Calculated properties

The neutral Va_W defect in tetragonal tungsten disilicide (I4/mmm, #139) (calculated in a cell of 27 atoms) was studied in PBE, where its DOS near E_F (about ±0.4 eV) equals 0.166 states/eV per atom.